Crystal  Case  Functional  Remark  Result
a-InGaZnO₄ (cooling rate 270 K/ps)  In atom (bonded to 5 O; to 6 O without the defect; 2.39 Å from the defect) at an O vacancy (charge 0; the missing O was bonded to 2 In and 2 Zn; nearest metals Zn at 1.5 Å, Zn at 1.9 Å, In at 1.9 Å, In at 2.4 Å and Ga at 3.5 Å)  HSE06 on r²SCAN geometries  such values missed their lab check, which had only other elements; a learned potential made the glass  quadrupole coupling C_Q of ¹¹⁵In 298 MHz
amorphous phase of In-Ga-Zn-O with 3:2:1 cation stoichiometry  In atom (with a share of the trapped electrons; neighbours O at 2.10, 2.16, 2.22 and 2.31 Å; nearest metal In at 2.82 Å; 5.3 Å from the defect) at interstitial H (charge -1; as a hydroxyl; nearest metals In at 2.6 Å, In at 2.7 Å, In at 2.9 Å, In at 2.9 Å and Ga at 3.2 Å)  HSE06 on r²SCAN geometries  such values missed their lab check, which had only other elements; a learned potential made the glass; it may ionize in a larger cell; metals trap two of the electrons, and in HSE06 such forms are almost never as stable as charge +1  quadrupole coupling C_Q of ¹¹⁵In 400 MHz; field-gradient asymmetry η 0.62